Computed values

B1 tantalum(IV) carbide; MS2; DOS near EF (about ±0.2 eV) 0.308 states/eV per atom; Fermi velocity averaged over the Fermi surface 9.802 10⁵ m/s
hcp metallic silver (P63/mmc); SCC-DFTB (tight binding); DOS near EF (about ±0.2 eV) 0.351 states/eV per atom; Fermi velocity averaged over the Fermi surface 11.26 10⁵ m/s
ThNi2Ge2 (I4/mmm), +1.5% biaxial strain in the (001) plane, other dimensions held; r²SCAN; DOS near EF (about ±0.2 eV) 0.536 states/eV per atom; E(ε) − E(0) 7.615 meV per atom; mean in-plane stress σ∥ (positive = tensile) 4.646 GPa
ordered Si2.5Ge0.5C2 (Cm), +6.75% shear deformation between [100] and [010]; LDA; DOS near EF (about ±0.2 eV) 0.102 states/eV per atom; E(ε) − E(0) 15.04 meV per atom; shear component of the stress tensor 6.249 GPa